[vdW-DF-cx] antifluorite K2Te: theoretical band gap = 2.22 eV